Q: What does hybrid DFT (HSE06) give for a substitutional nitrogen pair on neighboring S sites in opposite sublayers of substrate-free monolayer MoS₂ (2H phase) (remark: such values missed their lab check)?
A: The (+/0) defect level above the top of the valence band is -0.25 eV, the (+/0) defect level below the bottom of the conduction band is 2.47 eV and the (+1/0) charge transition level relative to the vacuum level is -6.62 eV.

Task: estimate the DD-r2SCAN result for substitutional C on the Si site adjacent to substitutional Ge on the Si site in beta-Si₃N₄ (in its lowest form at each charge) (remark: not checked against measurements).
Answer: (-/2-) defect level above the top of the valence band 4.90 eV, d(ET − EV)/dp, -1/-2 level 15 meV/GPa and pressure dependence of the (-1/-2) level depth below EC, d(EC − ET)/dP 0 meV/GPa

Q: What does DD-r2SCAN give for S on Si's site next to Sb on Si's site in diamond cubic Si (Fd-3m) (net spin 0 μB at charge +1 and 1 μB at charge 0) (remark: it has rearranged away from the named sites)?
A: The (+/0) defect level above the top of the valence band is 1.00 eV and the (+/0) defect level below the bottom of the conduction band is 0.14 eV.

Q: What does hybrid DFT (HSE06) give for an O vacancy defect adjacent to interstitial H in monoclinic HfO₂ (on the O site with 4 Hf neighbours at a mean 2.20 Å, net spin 0 μB at charge -1 and 1 μB at charge -2)?
A: The (-/2-) defect level above the top of the valence band is 5.45 eV and the (-/2-) defect level below the bottom of the conduction band is 0.27 eV.